Calculated properties

At the r2SCAN level, tetragonal Nb₂FeAu in P4/mmm shows a sizes of spin moments (with spin-orbit coupling, Fe) of 2.10 μB. According to r2SCAN+rVV10, orthorhombic NpSn₂S₄ in Cmmm has a sizes of spin moments (with spin-orbit coupling, Np) of 2.82 μB. At the r2SCAN+rVV10 level, orthorhombic NpTeI in Pmmn shows a sizes of spin moments (with spin-orbit coupling, Np) of 3.68 μB. According to r2SCAN, tetragonal CoRhPt₆ in P4/mmm has a sizes of spin moments (with spin-orbit coupling, Co) of 2.27 μB, a sizes of spin moments (with spin-orbit coupling, Rh) of 0.63 μB, a sizes of spin moments (with spin-orbit coupling, Pt) of 0.32 μB and a net spin moment (with spin-orbit coupling) of 4.63 μB per formula unit. At the r2SCAN+rVV10 level, monoclinic Ca₂EuI₆ in C2/m shows a sizes of spin moments (with spin-orbit coupling, Eu) of 6.90 μB and a net spin moment (with spin-orbit coupling) of 6.98 μB per formula unit. At the r2SCAN+rVV10 level, Fr2AuO2 in I4/mmm shows a sizes of spin moments (with spin-orbit coupling, Au) of 0.22 μB, a sizes of spin moments (with spin-orbit coupling, O) of 0.33 μB and a net spin moment (with spin-orbit coupling) of 0.98 μB per formula unit. According to r2SCAN, tetragonal Yb₂Ru₃Ga₁₀ in P4/mbm has a sizes of spin moments (with spin-orbit coupling, Yb) of 0.23 μB. According to r2SCAN+rVV10, orthorhombic KAgUS₃ in Cmcm has a sizes of spin moments (with spin-orbit coupling, U) of 1.82 μB and a net spin moment (with spin-orbit coupling) of 1.90 μB per formula unit. According to r2SCAN, tetragonal Ba₂CaCu₂HgO₆ in P4/mmm has a sizes of spin moments (with spin-orbit coupling, Cu) of 0.47 μB. At the r2SCAN level, AuRuF6 in R-3 shows a sizes of spin moments (with spin-orbit coupling, Au) of 0.24 μB, a sizes of spin moments (with spin-orbit coupling, Ru) of 1.47 μB and a net spin moment (with spin-orbit coupling) of 2.95 μB per formula unit. At the r2SCAN+U level, orthorhombic Ba₄FeIr₂O₁₀ in Cmc2₁ shows a sizes of spin moments (with spin-orbit coupling, Fe) of 3.73 μB and a net spin moment (with spin-orbit coupling) of 5.71 μB per formula unit. According to r2SCAN, cubic La₂₁Fe₈C₁₂Sb₇ in Fm3̄m has a sizes of spin moments (with spin-orbit coupling, Fe) of 1.71 μB. At the r2SCAN+U level, trigonal KNaUF₆ in P3̄ shows a sizes of spin moments (with spin-orbit coupling, U) of 1.60 μB. According to r2SCAN+U, BiFePaO6 in Cmm2 has a sizes of spin moments (with spin-orbit coupling, Fe) of 3.98 μB. At the r2SCAN level, tetragonal MnGe₂Te₂F₂ in P4̄m2 shows a sizes of spin moments (with spin-orbit coupling, Mn) of 4.25 μB. According to r2SCAN+U, rhombohedral Li₂FePuO₆ in R3 has a sizes of spin moments (with spin-orbit coupling, Fe) of 3.92 μB, a sizes of spin moments (with spin-orbit coupling, Pu) of 1.32 μB and a net spin moment (with spin-orbit coupling) of 5.94 μB per formula unit. According to r2SCAN, tetragonal La₂Y₂Sn₂O in I4/mmm has a sizes of spin moments (with spin-orbit coupling, La) of 0.20 μB and a net spin moment (with spin-orbit coupling) of 1.69 μB per formula unit. According to r2SCAN+rVV10, rhombohedral Tl₈USe₆ in R3̄ has a sizes of spin moments (with spin-orbit coupling, U) of 1.86 μB. According to r2SCAN+rVV10, monoclinic Tl₄CrSe₄ in C2/m has a sizes of spin moments (with spin-orbit coupling, Cr) of 2.90 μB and a net spin moment (with spin-orbit coupling) of 2.57 μB per formula unit. According to r2SCAN+U, monoclinic TlVF₄ in P2₁/m has a sizes of spin moments (with spin-orbit coupling, V) of 1.51 μB. At the r2SCAN level, tetragonal Ta₄VMo in P4/mmm shows a sizes of spin moments (with spin-orbit coupling, V) of 1.26 μB. At the r2SCAN+U level, tetragonal Fr₂MoF₆ in I4/mmm shows a sizes of spin moments (with spin-orbit coupling, Mo) of 1.09 μB and a net spin moment (with spin-orbit coupling) of 2.00 μB per formula unit. At the r2SCAN level, rhombohedral RbBe₂PuF₈ in R32 shows a sizes of spin moments (with spin-orbit coupling, Pu) of 4.25 μB and a net spin moment (with spin-orbit coupling) of 4.86 μB per formula unit. At the r2SCAN level, monoclinic K₃PaV₂O₈ in C2/m shows a sizes of spin moments (with spin-orbit coupling, V) of 0.62 μB.